With rev-vdW-DF2, we obtain for the band of the antisymmetric N-C stretch of CH3 bonded to N (mixed with the rock of CH3 bonded to N; 3 modes per cell) at the reacting site before the step O-Mo(NMe2)3* → O-MoH(NMe2)2* + MeN=CH2 (earlier: Mo(NMe2)4 binds at O-H and loses NMe2 as HNMe2) on low-cristobalite SiO2(101) (single-silanol coverage: 4.9 nm⁻²) (cell covering 1.6 square nanometres) a bond length averaged over the stretching bonds of 1.464 Å.